## VFeO₃ (R3, rhombohedral)
HSE06 results
total magnetic moment per atom: 0.40 Bohr magnetons per atom
lab value: VFeO3 (phase not stated): saturation moment per atom = 0.03 μB (4.2 K, at 11 kG, weak net moment, vibrating coil magnetometer)

## Y₂C electride, biaxial ε_∥ = +0.8%, (0001) plane
LDA results
N(E) within ~0.2 eV of E_F: 0.950 states/eV per atom
average electron speed at the Fermi level: 2.286 10⁵ m/s
E(ε) − E(0): 1.739 meV atom⁻¹
average in-plane normal stress (+ tensile, − compressive): 1.527 GPa

## Na₃ScP₂O₈ (C2/m, monoclinic)
PBEsol results
wavenumber of the lowest-lying optical phonon at the Brillouin zone centre (negative if imaginary): 65.42 cm-1
relative permittivity ε_r (electronic contribution, averaged over directions): 2.889
mean long-wavelength refractive index: 1.700

## BeOsSi (I4mm)
MACE-MPA-0 (machine-learned potential) results
remark: without LO-TO splitting
top zone-centre optical mode: 523 cm-1

## V₆RhSi (Pm3̄, cubic)
r2SCAN results
atomic volume: 13.1 Å³ per atom

## Sn₂TeS₂ (C2/m, monoclinic)
r2SCAN+rVV10 results
compression modulus: 35 GPa

## Ca₂Au₃ (P3̄m1, trigonal), lattice parameters set to Ca₂Cu₃ values
HISS results
calculated E_g: 0.00 eV

## Mg2Zn2SeTe3 (P-4m2)
HSE06 results
formation energy from the elements: -0.86 eV/atom

## SrPtSn2Si (I4mm)
HSE06 results
N(E) within ~0.2 eV of E_F: 0.215 states/eV per atom

## Y₃Ge₂ (R3̄m, rhombohedral)
r2SCAN+D3(BJ) results
remark: without LO-TO splitting
top zone-centre optical mode: 193 cm-1

## NbP₂ (C2/m, monoclinic), +3.6% [010] uniaxial strain, lateral dimensions fixed
MS0 results
E(ε) − E(0): 16.15 meV atom⁻¹
σ (uniaxial, tension positive): 9.000 GPa

## MgAlIn₂ (I4̄m2, tetragonal)
MACE-MPA-0 (machine-learned potential) results
remark: without LO-TO splitting
top zone-centre optical mode: 175 cm-1

## ordered MgSe₀.₅Te₀.₅ (P4/mmm, tetragonal)
r2SCAN results
lattice parameter a: 4.057 angstrom
lattice parameter c: 5.717 angstrom
calculated density: 4.502 g/cc
⟨d_NN⟩: 2.859 angstrom

## ordered K₀.₅Na₀.₅Mg₀.₂₅Zn₀.₇₅P (Fmm2, orthorhombic), +3% [100] uniaxial strain
PBEsol+U results
atomic volume: 21.1 Å³ per atom

## NbCoGa2 (P4/mmm), -3% uniaxial strain along [100]
optB86b-vdW+SOC results
N(E) within ~0.2 eV of E_F: 0.535 states/eV per atom
highest spin moment of any atom: 0.322 μ_B
maximum on-site orbital magnetic moment (absolute value): 0.016 μ_B

## Sc3CuIn2Al3 (P-62m)
r2SCAN results
atomic volume: 19.2 Å³ per atom

## RbNa₂SbSeS₃ (Cm, monoclinic), lattice parameters set to CsNa₂SbSeS₃ values
PBEsol results
static dielectric constant ε_0: 8.5

## RuGa2 (Fddd), at 3 GPa
HSE03 results
calculated smallest valence-to-conduction band gap at the same k-point: 1.393 eV

## ScCuSnS₃ (P2₁/m, monoclinic)
r2SCAN results
conduction-band effective mass: 0.63 m₀

## Rh₂IrSb (I4/mmm, tetragonal)
PBEsol results
calculated E_g: 0.00 eV

## CaLaPdCu (F-43m)
PET-OMAD-S (machine-learned potential) results
v_L (polycrystal): 3.639 km/s
polycrystalline transverse sound velocity: 1.780 km/s
Debye characteristic temperature from elastic data: 211.2 K

## Ru₂HfGe₂ (I4/mmm, tetragonal)
PBEsol results
atomic volume: 16.2 Å³ per atom

## ordered K₂NaP₀.₅As₀.₅ (P6̄m2, hexagonal)
PET-OMat-S (machine-learned potential) results
compression modulus: 15 GPa

## MnO (Cmc2₁, orthorhombic), biaxial ε_∥ = -1%, (001) plane
HSE06 results
highest Gamma-point phonon wavenumber of the calculated cell: 511.3 cm-1
highest spin moment of any atom: 4.205 μ_B
E(ε) − E(0): 1.207 meV atom⁻¹
average in-plane normal stress (+ tensile, − compressive): -1.461 GPa
lab value: unstrained MnO (Fm-3m): ordered moment = 5 μB (for Mn, neutron diffraction)

## MgGa₂Se₄ (Fd3̄m, cubic), lattice parameters set to MgSc₂Se₄ values
MACE-MPA-0 (machine-learned potential) results
remark: without LO-TO splitting
top zone-centre optical mode: 209 cm-1

## 1T-TiS₂
r2SCAN+D3(BJ) results
wavenumber of the lowest-lying optical phonon at the Brillouin zone centre (negative if imaginary): 138.0 cm-1

## ordered Mg₀.₅Cd₀.₂₅Zn₀.₂₅Te (P4̄m2, tetragonal), biaxial ε_∥ = +3%, (110) plane
r2SCAN results
E(ε) − E(0): 7.631 meV atom⁻¹
average in-plane normal stress (+ tensile, − compressive): 1.209 GPa

## Sr₂Co₃O₅ (Immm, orthorhombic)
r2SCAN results
remark: doubtful: the cell isn't fully relaxed
N(E) within ~0.2 eV of E_F: 0.348 states/eV per atom
spin polarization near the Fermi level: -75.84 %
highest spin moment of any atom: 2.482 μ_B

## ordered Al₂Zr₀.₅Ti₀.₅O₅ (Amm2, orthorhombic)
HSE06 results
calculated smallest valence-to-conduction band gap at the same k-point: 5.162 eV

## Cs3RbSe2 (P-4m2)
PET-OMAD-S (machine-learned potential) results
atomic volume: 46.1 Å³ per atom

## ordered PbSe₀.₅S₀.₅ (P4mm, tetragonal)
rVV10 results
highest Gamma-point phonon wavenumber of the calculated cell: 196.3 cm-1

## Ti3Mo3Ge2Si (P-62m), +2% uniaxial strain along [0001]
LDA results
N(E) within ~0.2 eV of E_F: 0.927 states/eV per atom
E(ε) − E(0): 3.716 meV atom⁻¹
σ (uniaxial, tension positive): 3.966 GPa